Computed values

At the HISS + one-dimensional multiphonon theory with HSE06 coupling level, an O-site vacancy adjacent to a S substitutional on O (VO–SO) in baddeleyite-type hafnium oxide (3-fold Hf-coordinated O site (mean distance 2.08 Å) and 3-fold Hf-coordinated O site (mean distance 2.08 Å), total magnetic moment 1 μB for q = +3 and 0 μB for q = +2, metastable configuration for q = +2) (remark: it has rearranged away from the named sites; one charge is never the lowest (negative U); the host also self-traps holes; the repulsion is overstated; such values missed their lab check badly, and real capture can be far faster) shows a direct multiphonon capture cross-section at 300 K (hole capture at charge +2) of 2e-19 cm².
According to harmonic transition-state theory on r2SCAN+rVV10//rev-vdW-DF2, the surface reaction SiH$_4$* + Cl* ⟶ SiH$_3$* + HCl* over Si-terminated NbSi$_2$(10$\bar{1}$2) with 9.1 nm⁻² of preadsorbed Cl (periodic surface cell of 1.53 square nanometres) (remark: the same calculation in rev-vdW-DF2 missed its lab check on clean surfaces' barriers; the surface itself rearranges; an adsorbed state may be short-lived; the layer rearranges into a higher form than its reference, and a lower one may exist; the layer has a lower arrangement that the search missed; the barrier may be too high, as the path starts above the reactants' lowest state; the search may have missed a lower arrangement of the layer; may include a further rebuilding of the surface) has a log10 of the forward rate constant in s⁻¹ (200 °C, per site at unit coverages) of -22.6, a log10 of the forward rate constant in s⁻¹ (300 °C, per site at unit coverages) of -16.8 and a log10 of the forward rate constant in s⁻¹ (400 °C, per site at unit coverages) of -12.7.